DFT results

When Pd2P (Fm-3m) is calculated with PET-OMat-S (machine-learned potential), the energy of formation is -0.43 eV per atom.

When Co4IrPtCu4Al6 (Fmm2) is calculated with PET-OMat-S (machine-learned potential), the transverse speed of sound in a polycrystal is 2.526 km/s and the elastic Debye temperature is 363.8 K.

When a (110)-oriented Mg2SSe surface (I-42d) (10.2 Å film) is calculated with GAM, the surface energy is 0.50 J/m².

We ran HSE12s on a (110)-oriented CaMgYZn surface (P4mm) (10.1 Å film) and found that its work function is 3.17 eV.